alpha-Na₂MoO₄ was studied in PBEsol, where its E_f equals -2.1 eV atom⁻¹. When Na2MoO4 (Fd-3m) is measured, the formation enthalpy is -1466 kJ/mol (298 K).
zinc-blende GaN in F-43m was studied in PBE, where its maximum phonon frequency at Γ with the non-analytical term correction equals 691 cm^-1 and its long-wavelength LO phonon frequency ωLO equals 691 cm^-1. In the lab, GaN (F-43m) shows a zone-centre LO phonon of 742 cm⁻¹ (zincblende).